Calculated properties

monoclinic Ti₂Cr₂C₃ in No. 12 by r²SCAN => bulk modulus 197 GPa
Ca2Zn2Sb3 in C2/m by r2SCAN+rVV10 => distance to the next valence band 0.18 eV
rhombohedral K₅AgBi₂ in No. 166 by r2SCAN+rVV10 => field gradient Vzz (Ag) -19.2 ×10²¹ V/m², field gradient's asymmetry (Ag) 0.00, field gradient Vzz (Bi) 21.3 ×10²¹ V/m², field gradient's asymmetry (Bi) 0.00, quadrupole coupling size (Bi) 217 MHz, highest NQR line (Bi) 36.2 MHz
monoclinic Rb₃Tl₂NpSe₆ in No. 12 by r2SCAN+rVV10 => magnetisation 0.10 T, spin polarisation at Fermi level 10 %
trigonal TmAgTe₂ in No. 164 by r2SCAN+rVV10 => volume 27.6 Å³ per atom
triclinic C₁₄H₂₆N₄O₁₀ in No. 2 by r2SCAN+rVV10 => electron mass (at 21° from [1−10]) 26 m_e, electron mass (at 21° from [110]) 47 m_e
orthorhombic Pd₈Sn₂S in No. 71 by r²SCAN => permittivity at 633 nm (ε1) -4.9, permittivity at 633 nm (ε2) 23
cubic MgCu₄Zn in No. 216 by r²SCAN => states at the Fermi level 0.37 per eV per atom
TaPd3Zn2 in P4/mmm by r²SCAN => width of hyperbolic range 0.00 eV, mean interband ε2 from 800 to 2500 nm 38
monoclinic KAl₉O₁₄ in No. 14 by r²SCAN => distance to the next valence band 0.00 eV
orthorhombic La₅Sb₄S in No. 71 by r2SCAN+rVV10 => width of hyperbolic range 0.00 eV, mean interband ε2 from 800 to 2500 nm 3.1
orthorhombic Ca₃Au₃Sn₂ in No. 63 by r²SCAN => interband ε2 (0.5 eV) 63, interband ε2 (0.75 eV) 41, interband ε2 (1 eV) 24, interband ε2 (1.25 eV) 19, interband ε2 (1.5 eV) 21, interband ε2 (2 eV) 16